LaZnIn in P63mc, hexagonal, Sn incorporated on the In sublattice, 1 in 8 by r2SCAN+rVV10 -> density of states within about 0.4 eV of the Fermi energy 0.378 states/eV per atom
Sc2AsTe in R-3m, Br substituting for Te, 1 in 7 by DFT-PBEsol -> density of states within about 0.4 eV of the Fermi energy 0.464 states/eV per atom
KLiHgF6 in P312, trigonal by DFT-PBEsol (remark: doubtful: the average over energy may be far from the value at the Fermi level itself, and can even change the other way) -> density of states within about 0.4 eV of the Fermi energy 0.610 states/eV per atom
Sr2Pt3AgAl4 in P-4m2, tetragonal, La incorporated on the Sr sublattice, 1 in 8 by WC -> density of states within about 0.4 eV of the Fermi energy 0.562 states/eV per atom
YV6Sn6 in P6/mmm, hexagonal, Sb incorporated on the Sn sublattice (6-fold site), 1 in 18 by r2SCAN+SOC -> density of states within about 0.4 eV of the Fermi energy 0.569 states/eV per atom
Na2MnNiO4 in P2/m, monoclinic by DFT-PBEsol (remark: doubtful: the moment doesn't fit the electron count, so bands are partly filled on this k-mesh) -> density of states within about 0.4 eV of the Fermi energy 0.308 states/eV per atom, spin polarization ratio near the Fermi energy -9.32 %, max. atomic spin moment m_s 2.657 μ_B
ScYAsSb in R3m by DFT-PBEsol -> density of states within about 0.4 eV of the Fermi energy 0.197 states/eV per atom
Nb2Zn3Ga in R-3m, neutral Zn vacancy, 24-atom cell by r2SCAN+SOC -> density of states within about 0.4 eV of the Fermi energy 0.489 states/eV per atom
Ti2Se3 in P21/m, neutral Ti vacancy (site 2 of 2), 30-atom cell by DFT-PBEsol -> density of states within about 0.4 eV of the Fermi energy 0.619 states/eV per atom
Ti2FePtN in Cmmm by DFT-PBEsol (remark: doubtful: it relaxed to a cell whose proportions differ from the given one's by over 8%) -> density of states within about 0.4 eV of the Fermi energy 0.815 states/eV per atom, spin polarization ratio near the Fermi energy -2.69 %, max. atomic spin moment m_s 1.119 μ_B
Mg3IrZn8 in Cm, neutral Zn vacancy (site 3 of 4), 36-atom cell by DFT-PBEsol (remark: doubtful: a label or description may not fit the structure that was computed) -> density of states within about 0.4 eV of the Fermi energy 0.251 states/eV per atom
SrLaRh5As2 in P4/mmm, Gd substituting for La, 1 in 4 by WC -> density of states within about 0.4 eV of the Fermi energy 0.523 states/eV per atom, spin polarization ratio near the Fermi energy 0.58 %, total magnetic moment per cell 7.032 μ_B, max. atomic spin moment m_s 6.940 μ_B
MgAgSn in I4/mmm, tetragonal, Au incorporated on the Ag sublattice, 1 in 10 by BEEF-vdW -> density of states within about 0.4 eV of the Fermi energy 0.379 states/eV per atom
Ta3W13 in Amm2, orthorhombic by DFT-r2SCAN -> density of states within about 0.4 eV of the Fermi energy 0.362 states/eV per atom
BaRh2SnAs in I4mm, tetragonal, Zn incorporated on the As sublattice, 1 in 5 by BEEF-vdW -> density of states within about 0.4 eV of the Fermi energy 0.461 states/eV per atom
K8Na3Tl13 in R-3m, rhombohedral by DFT-HSE06 (remark: doubtful: the average over energy may be far from the value at the Fermi level itself, and can even change the other way) -> density of states within about 0.4 eV of the Fermi energy 0.389 states/eV per atom